Simulation summary

Q: What does r²SCAN give for the (1 0 0) surface plane of PtMgSr (Pnma)?
A: The work function φ is 2.51 eV.

Q: What does HSE06 with independent particles give for Mo2ZnO7 (P21)?
A: The Abbe number from the HSE06 band structure is 25.0, the ion-clamped IPA dielectric constant computed on HSE06 bands is 3.38 and the optical absorption coefficient at 193 nm (HSE06 bands) is 70.01 per μm.